Simulation summary

| compound | symmetry | method | volume [Å³ per atom] |
|---|---|---|---|
| BaMgCu2P2 | No. 164 | HSE06 | 18.8 |
| Ba2CdAl2O6 | No. 12 | HISS | 15.5 |